Computed values

Crystal	Space group	Method	Density of states N(E) averaged over approximately EF ± 0.2 eV [states/eV per atom]	Shear modulus (VRH average) [GPa]	Aggregate Young's modulus Y (VRH) [GPa]	Poisson's ratio (Voigt–Reuss–Hill average)	vL (polycrystal) [km/s]	Transverse elastic wave velocity in the polycrystal [km/s]
Au5Sn2Sb2	C2/m	DFT (PBEsol)	0.382	13.94	39.60	0.420	2.959	1.099